{"formula": "ZrTiNi4", "sg": "Cmmm, #65", "xc": "r2SCAN", "density of states within about 0.4 eV of the Fermi level [states/eV per atom]": 0.866}
{"formula": "CoPdMnNi", "sg": "R-3m, #166", "case": "superlattice with a 4 + 4 repeat", "xc": "PBEsol", "energy of formation [eV/atom]": 0.1}